First-principles data

crystal & space group & case & theory & result \\
\hline
Hf$_{2}$VS$_{3}$Se$_{3}$ & Cm, no. 8 & isolated sheet, 1 layer thick & HSE06+D3(BJ) & ionisation energy 6.1 eV \\
Ti$_{2}$Ta$_{5}$ (100) surface & I4/mmm, no. 139 & t$_{film}$ = 6.5 Å & SevenNet-l3i5 (machine-learned potential) & surface formation energy 2.0 J/m^2 \\